First-principles data

crystal, space group, case, theory, remark, result
Al3Ni2, Immm, (100)-plane biaxial strain: +1%, HSE06, doubtful: it relaxed to a cell whose proportions differ from the given one's by over 8%, "density of states within about 0.2 eV of the Fermi level 0.293 states/eV per atom; energy relative to the unstrained cell 1.069 meV/atom; mean in-plane stress, positive in tension 1.249 GPa"
Lu2O2Se, P-3m1, -, HSE06, -, calculated smallest direct gap 3.112 eV
CaF2-type CoSi2, -, (001)-plane biaxial strain: +2%, r2SCAN, -, "resistivity times mean free path, ρλ (in the basal plane) 9.152 10⁻¹⁶ Ω m²; resistivity times mean free path, ρλ (along c) 10.19 10⁻¹⁶ Ω m²; energy relative to the unstrained cell 7.091 meV/atom; mean in-plane stress, positive in tension 4.651 GPa"
pyrochlore Cd2Nb2O7, -, -, HSE06, -, calculated smallest direct gap 4.007 eV
InAl2As3, Imm2, under an applied pressure of 2 GPa, PBEsol0, -, calculated band gap 2.57 eV
PbSn3TeSe3, Amm2, -, r2SCAN, -, density 6.493 g/cm³; lattice constant a 4.322 Å; lattice constant b 12.31 Å; lattice constant c 8.916 Å; mean distance from Te to its 6 nearest neighbours 3.174 Å; mean distance from Se to its 6 nearest neighbours 3.081 Å
Na2AgAuSe2, P-6m2, -, r2SCAN+SOC, -, volume 22.7 Å³/atom
CsMg4As3, P4/mmm, -, SCAN+rVV10, -, volume 26.5 Å³/atom
V3Cu2, I4/mmm, -, LAK, -, calculated band gap 0.00 eV
YAlCO, R-3m, -, HSE06, -, lowest optical phonon at the zone centre (negative if imaginary) 110.6 cm⁻¹
LiMgPtSb, F-43m, -, LDA, -, volume 16.5 Å³/atom
half-Heusler TiPtGe, -, "+3% (110) biaxial strain, out-of-plane dimension fixed", HSE06, -, calculated band gap 1.39 eV